compound; symmetry; system; theory; result; measured
Zr2GeO6; C2/c, #15; -; DFT-r2SCAN; "density 6.01 g/cm³; energy above competing phases 23 meV/atom; cohesive energy 6.68 eV/atom"; -
FeScSe3; Cmc2_1, #36; -; r2SCAN+rVV10; "density 4.62 g/cm³; energy above competing phases 65 meV/atom; cohesive energy 4.56 eV/atom"; -
Be2SiON2; Pmc21; -; DFT-r2SCAN; energy of formation -1.90 eV/atom; -
BiOF; P2_13, #198; -; a fit to the RPA's screening (on r2SCAN's bands); inverse range of the screening 1.27 Å⁻¹; -
NiCoMnO5(OH); Pmn2_1, #31; -; DFT-r2SCAN; "largest atomic moment 2.35 μB; magnetisation 0.00 T; lead of parallel spins over the best other order -27 meV per magnetic atom"; -
Co2HfGe(210) slab; Fm-3m, #225; -; DFT-r2SCAN; work function 3.94 eV; -
antiperovskite Lu3InN; -; -; DFT-r2SCAN; "shear modulus 79.6 GPa; Young's modulus 190 GPa"; -
MnSi; P4/mmm, #123; -; DFT-r2SCAN; "density 5.84 g/cm³; energy above competing phases 128 meV/atom; cohesive energy 4.15 eV/atom; states at Fermi level 0.28 per eV per atom"; MnSi (cubic, P213): density = 5.98 g/cm³
LiMnMoO4F; P-1, #2; -; DFT-r2SCAN; "density 3.74 g/cm³; energy above competing phases 51 meV/atom; cohesive energy 5.20 eV/atom"; -
HgZnO2; R-3m; -; derived from DFT (r2SCAN); band gap of the r2SCAN run from which G0W0 starts 1.06 eV; -
Cu3O4; Fm-3m, #225; -; DFT-r2SCAN; volume 12.5 Å³/atom; -
MnGeTeO6; P4_2nm, #102; -; r2SCAN+U+rVV10; energy of formation -1.61 eV/atom; -
InMo2N3; P-3m1, #164; -; DFT-r2SCAN; energy of formation -0.41 eV/atom; -
Cr3Mn2; P-421m; (110) surface; r2SCAN+rVV10; surface energy 2.14 J/m2; -
Ba2Si5N8; Pmn2_1, #31; -; DFT-r2SCAN; "shear modulus 109 GPa; Young's modulus 270 GPa"; -
Ga2IrO6; P42/mnm; -; DFT-r2SCAN; net moment 0.00 μB/atom; -